Calculated properties

crystal, space group, method, formation energy per atom [eV/atom]
MnNi6As, #225, r²SCAN, -0.1
Sc6SeS5, #12, r²SCAN+rVV10, -2.1
Ag2AlBSe4, #82, r²SCAN+rVV10, -0.4
NdCd, Pm-3m, r²SCAN, -0.4